First-principles data

According to PBE+D3(BJ), Ga2Te2ClI (space group P2/m) has a mean spacing of neighbouring layers of 7.614 Å.